DFT results

Compound; Symmetry; System; Functional; Remark; Result
Al3PAs2 (10-10); No. 186; 3.4 Å thick layer; DFT-PBEsol; -; EA 3.22 eV
chalcopyrite magnesium germanium arsenide; -; Co_Mg, 1 of 8 replaced; DFT (LDA); -; "total spin moment per cell 2.966 Bohr magnetons; maximum local spin moment 1.894 Bohr magnetons"
Pd2Al (001); No. 139; 14.8 Å thick layer; DFT-PBEsol; doubtful; density of states within about 0.2 eV of the Fermi energy 0.358 states/eV per atom
Fe2PtPd; No. 10; -; MVS; -; "density of states within about 0.4 eV of the Fermi energy 0.622 states/eV per atom; spin polarization P close to the Fermi level -60.93 %; maximum local spin moment 3.208 Bohr magnetons"
TiVN; No. 65; -; DFT-r2SCAN; -; volume per atom 11.4 Å^3/atom
Ti3Pt2NiSi3 (100); No. 44; 8.1 Å thick layer; DFT-HSE06; -; calculated VBM–CBM gap 0.25 eV
Ni7Al; I4/mmm; (100) surface, 8.7 Å film; DFT-r2SCAN; -; "density of states within about 0.2 eV of the Fermi energy 0.976 states/eV per atom; spin polarization P close to the Fermi level -65.61 %; maximum local spin moment 0.807 Bohr magnetons"
Mo3Ir; No. 223; Cu_Ir, 1 of 8 replaced; r2SCAN+SOC; -; substitution energy 0.96 eV
SrPd2P4; No. 139; -; DFT-PBEsol; -; ΔEf -0.68 eV atom⁻¹
BaAgSi; P63/mmc; -; DFT-r2SCAN; -; volume per atom 28.1 Å^3/atom
3R-copper aluminum oxide; -; Co_Cu, 1 of 16 replaced; MS1; -; "calculated largest gap near EF 1.625 eV; calculated highest occupied to lowest unoccupied eigenvalue gap 1.625 eV"
Nb2Te3 (110); No. 11; 9.5 Å thick layer; DFT-r2SCAN; -; surface energy 0.82 J m⁻²
SnGe3SeTe3; No. 160; V_Ge^0 (site 2 of 3), periodic cell with 32 atoms; DFT-r2SCAN; -; "average outward relaxation of the first-neighbor shell around the defect 0.128 Å; maximum atomic displacement in the host lattice 0.390 Å"
IrPtSi; F-43m; -; DFT (LDA); -; density of states within about 0.4 eV of the Fermi energy 0.297 states/eV per atom
Cu7BiO12; Im-3; neutral Bi-on-Cu antisite (4-fold site), 40-atom cell, from the pure elements; r2SCAN+SOC; doubtful: it includes the strain energy of another functional's geometry; energy of formation -0.09 eV
TaPd; No. 129; Lu_Pd, 1 of 16 replaced; r2SCAN+SOC; doubtful: it includes the strain energy of another functional's geometry; substitution energy 2.02 eV
Ca2AgAuAs2 (11-20); No. 187; 6.6 Å thick layer; DFT-PBEsol; -; density of states within about 0.2 eV of the Fermi energy 0.172 states/eV per atom
CuGaO2 (copper gallium oxide); No. 63; -; DFT-r2SCAN; -; CBM effective mass 0.48 m0
Ta2W2MoS10; Cm; sheet, 1 layer; N12; doubtful: it includes the strain energy of another functional's geometry; ΔEf -0.93 eV atom⁻¹
CrRuIrGa; No. 216; -; PET-OMat-S (machine-learned potential); not the ground state; softest optical mode frequency at q = 0 (negative if unstable) 181.2 1/cm
Sr5Cu2O8; No. 139; B_i^0, 45 atoms per supercell, pure elements as reference; DFT-PBEsol; -; energy of formation -3.52 eV
Fr2AlSb2; No. 15; -; r2SCAN+D3(BJ)-ATM; -; density of states within about 0.4 eV of the Fermi energy 0.784 states/eV per atom
Mn4Co3Ni (110); No. 123; 4.0 Å thick layer; DFT-PBEsol; -; surface energy 2.62 J m⁻²
In2PSb; No. 1; Sb_In^0 (site 2 of 4), periodic cell with 32 atoms; optPBE-vdW; -; calculated highest occupied to lowest unoccupied eigenvalue gap 0.000 eV
PtSe2Br2; C2/m; -; r2SCAN+D3(BJ); -; volume per atom 24.7 Å^3/atom
YSc2O4; No. 63; Sc_Y^0, 42 atoms per supercell, pure elements as reference; MACE-MPA-0 (machine-learned potential); -; energy of formation 0.23 eV
Mg2CuAs2O8 (001); No. 2; 18.6 Å thick layer; optB88-vdW; -; IP 7.14 eV
TiTaNb; No. 156; Ta_Nb^0, 27 atoms per supercell, pure elements as reference; DFT-HSE06; doubtful: it includes the strain energy of another functional's geometry; energy of formation 0.06 eV
PtCu2Al (100); No. 119; 5.6 Å thick layer; HISS; doubtful; work function 4.66 eV
MnPbTeO6; No. 149; F_O, doped with 16.7% fluorine; vdW-DF-cx+U; not the ground state; "total spin moment per cell 4 Bohr magnetons; maximum local spin moment 3.887 Bohr magnetons"
LaCN2F; Cmcm; Ti substituting for La, 1 in 6; DFT-PBEsol; -; "total spin moment per cell 1 Bohr magnetons; maximum local spin moment 0.804 Bohr magnetons"
Zr2PtGa2 (100); No. 127; 9.7 Å thick layer; DFT-PBEsol; -; work function 3.69 eV